Simulation summary

Compound, Symmetry, Case, Functional, Remark, Result, lab value
hexagonal CaNiCuSi, "P6₃mc, #186", -, GGA-PBEsol, without LO-TO splitting, highest optical phonon frequency at Γ 372 cm^-1, -
beta-Y2Si2O7, C2/m, -0.75% biaxial strain in the (100) plane, GGA-PBEsol, -, wavenumber of the lowest-lying optical phonon at the Brillouin zone centre (negative if imaginary) 109.0 cm^-1; direction-averaged optical dielectric constant 3.293; orientationally averaged refractive index in the long-wavelength limit 1.815, "unstrained Y2Si2O7 (phase not stated): refractive index = 1.738 (at 589 nm, middle principal value)"